Calculated properties

r²SCAN predicts that GdPtSi (space group I41md) has an avg. Bader charge (Gd) of 1.72 e, an avg. Bader charge (Pt) of -2.03 e and an avg. Bader charge (Si) of 0.32 e.